Computed values

compound & space group & system & functional & result \\
\hline
La2CdSnO6 & P21/c & - & DFT-PBEsol & shortest Cd–neighbor distance in the first coordination shell 2.185 Å; distance from Cd to its farthest first-shell neighbor 2.396 Å \\
Fe2CuNi5 & Pmmm & -0.5% (001) biaxial strain & MACE-MPA-0 (machine-learned potential) & strain energy per atom 0.479 meV/atom; half-trace of the in-plane stress tensor (compression negative) -1.369 GPa \\
AgPb4Se4S4 & R3m & - & RPBE & volume per atom 31.5 Å³/atom \\
CsGeClI2 & Pmmm & - & DFT-PBE & formation energy per atom -1.04 eV/atom \\